DFT results

| formula | symmetry | functional | formation energy [eV/atom] |
|---|---|---|---|
| ordered In₀.₅Al₀.₅P | Pmc2₁, no. 26 | GGA-PBEsol | -0.38 |
| Hf₃ZnCo₂Ga₃ | P-6, no. 174 | PET-OMat-S (machine-learned potential) | -0.49 |
| Cd₂MgS₃ | P3m1, no. 156 | GGA-PBEsol | -0.89 |
| CdZnSnO₄ | Pmma, no. 51 | GGA-PBEsol | -1.49 |